{"compound": "reaction Mo(CH2CHCH2)Cp(CO)2* → Mo(CH2CHCH2)Cp(CO)* + CO* on Mo(321) precovered with 1.8 (Cp) per nm²", "system": "1.67 nm² cell", "method": "rev-vdW-DF2", "length of the breaking Mo-C bond in the transition state [Å]": 3.23, "modulus of the imaginary harmonic frequency of the transition structure on a rigid slab [cm^-1]": 117, "total net Bader charge of the adsorbed species in the TS geometry [e]": -3.20, "change in forward activation energy on including zero-point energy [eV]": -0.01}